First-principles data

HSE06 gives arsenic replacing oxygen (next to 1 O) in LuO2 (lutetium oxide) (C2/m) (1 in 16) a lattice parameter a of 6.867 angstrom, a b-axis length of 3.605 angstrom, a c-axis length of 6.309 angstrom, an average distance from the impurity site to its closest neighbour of 1.753 angstrom and a per-atom volume change ΔV/V_0 of 6.075 %.
HSE06 gives ScInAl2N4 (scandium indium aluminum nitride) (Pmm2) a theoretical max. energy gap near E_F of 2.897 eV and a theoretical gap between the highest occupied and lowest unoccupied levels of 2.897 eV.
PBEsol predicts that chromium replacing germanium in CaB2GeO6 (R-3) (1 in 4) has a total spin moment m_s of the cell of 2 μ_B and a maximum spin magnetic moment on a single atom of 1.742 μ_B.
optB86b-vdW predicts that A15 Nb3Pt (Pm-3n) has a D(E) averaged from about 0.4 eV below to about 0.4 eV above E_F of 1.121 states/eV per atom.
r2SCAN gives neutral copper on the germanium site in Cu5Ge (copper germanide) (Cmmm) (36-atom cell, Ge-rich) a ΔE_f of -0.1 eV.
r2SCAN+D3(BJ)-ATM gives the (110) facet of Ta5Rh intermetallic (P4/mmm) (9.2 Å film) a vacuum work function of 4.7 eV.
HSE06+D3(BJ) gives SiGeSb2Se6 (R3) a cell volume per atom of 25 A^3/atom.
PET-OMAD-S (machine-learned potential) predicts that PtZnIn intermetallic (F-43m) (remark: without LO-TO splitting) has a highest Γ-point phonon frequency of 160 cm⁻¹.
mBEEF predicts that a (11-20) slab of BaPdAgZn intermetallic (about 9 Å thick, with Mg for the outermost Ag) has a vacuum work function of 3.1 eV.
r2SCAN predicts that Ba2MgGa2As4 (barium magnesium gallium arsenide) (C2/m) has an enthalpy of formation of -0.9 eV atom⁻¹.
PBEsol predicts that the (100) facet of AuAg8 intermetallic (I4/mmm) (4.3 Å film) (remark: doubtful) has a D(E) averaged from about 0.2 eV below to about 0.2 eV above E_F of 0.265 states/eV per atom.
HSE06 gives the (10-10) surface of Ru5Rh (R32) (5.4 Å film) a theoretical VBM–CBM gap of 0.0 eV.
optB86b-vdW predicts that the (001) facet of BeAs2 (beryllium arsenide) (P2_1/c) (11.0 Å film) has a theoretical smallest valence-to-conduction band gap at the same k-point of 0.419 eV.
r2SCAN+rVV10 predicts that a neutral As-on-In antisite (site 1 of 3) in In3Al3P5As (P1) (24-atom cell) has a theoretical max. energy gap near E_F of 0.239 eV and a theoretical gap between the highest occupied and lowest unoccupied levels of 0.239 eV.
r2SCAN predicts that neutral selenium on the silicon site in a sheet of SiSbSe3 (30-atom cell) (remark: doubtful) has an E_vac − E_VBM of 5.5 eV.
TM predicts that vanadium replacing tantalum in TaWS4 (tantalum tungsten sulfide) (Pmmn) (1 in 4) (remark: doubtful: it includes the strain energy of another functional's geometry) has a substitution energy E_sub of 0.6 eV.
DSH predicts that a neutral phosphorus vacancy (3-fold site) in SrP4 (strontium phosphide) (P2_1/c) (30-atom cell) has a theoretical max. energy gap near E_F of 1.225 eV, a theoretical gap between the highest occupied and lowest unoccupied levels of 1.225 eV, a total spin moment m_s of the cell of 1 μ_B and a maximum spin magnetic moment on a single atom of 0.235 μ_B.
HSE03 gives a (110) slab of Ru3Ir2NiAl2 intermetallic (about 8 Å thick (on the ordered crystal's own axes)) a D(E) averaged from about 0.2 eV below to about 0.2 eV above E_F of 0.819 states/eV per atom.
r2SCAN+SOC gives the (001) facet of SrMg2Pt intermetallic (Cmcm) (12.2 Å film) (remark: doubtful: it includes the strain energy of another functional's geometry) a γ_surf of 0.8 J/m^2.
SCAN+rVV10 predicts that the (001) facet of TiTaB3 (titanium tantalum boride) (Cmcm) (10.7 Å film) has a D(E) averaged from about 0.2 eV below to about 0.2 eV above E_F of 0.287 states/eV per atom.
PBEsol predicts that rhodium replacing germanium in L12 Ni3Ge (1 in 8) has a substitution energy E_sub of 2.3 eV.
HSE06 gives the (111) facet of RhIn2 intermetallic (Fm-3m) (14.5 Å film) (remark: doubtful) a D(E) averaged from about 0.2 eV below to about 0.2 eV above E_F of 0.493 states/eV per atom.
HSE06 gives the (001) facet of V2Pt intermetallic (Fmmm) (17.6 Å film) (remark: doubtful: it includes the strain energy of another functional's geometry) a γ_surf of 3.5 J/m^2.
HSE12s predicts that the (010) surface of BeZnS2 (Pmn21) (7.2 Å film) has an EA of 2.6 eV.
PET-OMat-S (machine-learned potential) predicts that Ti3WIr2 intermetallic (P4/mmm) has a modulus of rigidity (Hill average) of 48.71 GPa, a Young's modulus (Voigt–Reuss–Hill average) of 135.5 GPa, a C11 of 240.8 GPa, a C12 of 231.1 GPa, a C13 of 143.3 GPa and a C33 of 347.9 GPa.
PBEsol gives the (10-10) facet of Pd2Te3 (palladium telluride) (P-3m1) (3.5 Å film) a vacuum work function of 4.5 eV.
r2SCAN predicts that Nb2MoSi (niobium molybdenum silicide) (P4_2/mmc) has a D(E) averaged from about 0.4 eV below to about 0.4 eV above E_F of 0.628 states/eV per atom, a modulus of rigidity (Hill average) of 117.9 GPa, a Young's modulus (Voigt–Reuss–Hill average) of 298.9 GPa, a C11 of 387.5 GPa, a C12 of 132.2 GPa and a C13 of 117.1 GPa.
SCAN predicts that a neutral silver vacancy (site 2 of 2) in Ag3CuI4 (silver copper iodide) (I-42m) (32-atom cell, from the pure elements) (remark: doubtful: it includes the strain energy of another functional's geometry) has a ΔE_f of 0.3 eV.
r2SCAN+D3(BJ) gives Pt4S5Te3 (Pm) an enthalpy of formation of -0.4 eV atom⁻¹.
PBEsol+D4 predicts that the (110) facet of B1 AmP (8.0 Å film) has a vacuum work function of 3.2 eV.
MS-B86bl gives MoPt2Se4STe (P1) (remark: doubtful: it includes the strain energy of another functional's geometry) a formation energy referenced to the Cm phases of MoPt2Se5Te and MoPt2S5Te of 0.834 meV per atom.
mTASK gives lead replacing cobalt in double perovskite La2FeCoO6 (R-3) (1 in 4) a total spin moment m_s of the cell of 31 μ_B and a maximum spin magnetic moment on a single atom of 4.264 μ_B.